First-principles data

Ta4CN (space group C2/m) / PBEsol / ΔH_f -0.8 eV/atom
magnesium zinc oxide (Mg7ZnO8) (space group Cm), F-for-O substitution (site 3 of 8), substituted fraction x = 1/32 / HSE06 / calculated maximum gap around the Fermi energy 4.356 eV / calculated E_gap (HOMO-LUMO) 0.000 eV
Y3AlO6 (space group R-3) / AM05 / calculated maximum gap around the Fermi energy 4.660 eV / calculated E_gap (HOMO-LUMO) 4.660 eV
SnZnHg2S4 (space group P-42m) / r2SCAN / theoretical density 5.722 g/cm3 / average nearest-neighbour interatomic distance 2.464 Å / a 6.031 Å / lattice constant c 5.692 Å / mean separation ⟨d⟩ between mercury and its 4 closest neighbors 2.589 Å / mean separation ⟨d⟩ between zinc and its 4 closest neighbors 2.357 Å